First-principles data

* W(110), with half a layer of O in threefold hollows (2×1) versus amorphous SiO2 with 4.1 OH per nm², initial uptake of tetrakis(ethylmethylamido)hafnium with no inhibitor, precursor supplied at 10 Pa: transition-state theory on optB88-vdW//r²SCAN+rVV10 (no better than guessing on published processes) (remark: r2SCAN+rVV10 missed its lab check on sticking probabilities; first steps on ideal surfaces, not a film's selectivity; one patch of a glass that a learned potential made; the slab has a lower form; this approach missed its lab check on selectivity; uptake on O-covered W may be too high; uptake on SiO2 may be too high) log10 of the uptake rate on O-covered W over that on SiO2 (150 °C) 0.0, log10 of the uptake rate on O-covered W over that on SiO2 (250 °C) 0.0, log10 of the uptake rate on O-covered W over that on SiO2 (350 °C) 0.0